{"formula": "Y₄O₄Se₃", "sg": "#38", "xc": "r²SCAN", "second-order elastic constant C44 [GPa]": 49.1, "second-order elastic constant C55 [GPa]": 7.6, "second-order elastic constant C66 [GPa]": 61.4}